DFT-LDA predicts that NbSiC2 [R3m, no. 160] has an average DOS within approximately ±0.2 eV of the Fermi level of 0.472 states/eV per atom and a Fermi velocity averaged over the Fermi surface of 3.333 10⁵ m/s.
DFT (PBE) predicts that InLiO [P4/mmm, no. 123] (+0.8% biaxial strain in the (110) plane) has an average DOS within approximately ±0.2 eV of the Fermi level of 0.141 states/eV per atom.